InMn2Ti [P4/mmm, #123], cell parameters taken from TiMn2Al | rSCAN (remark: doubtful) | density of states within about 0.2 eV of the Fermi level 0.341 states/eV per atom | mean Fermi velocity 2.854 10⁵ m/s | spin polarisation near the Fermi level -49.29 % | largest spin moment on one atom 2.184 μB
Ga3AuSc2 [P3m1, #156], sheared by +1.8% between the [0001] and [11-20] axes | WC | density of states within about 0.2 eV of the Fermi level 0.261 states/eV per atom
Ga2Mg5Ba [Immm, #71] | r2SCAN | density of states within about 0.2 eV of the Fermi level 0.383 states/eV per atom
CrPSe3 [C2/m] | r2SCAN | density of states within about 0.2 eV of the Fermi level 0.390 states/eV per atom | spin polarisation near the Fermi level 4.66 % | largest spin moment on one atom 3.033 μB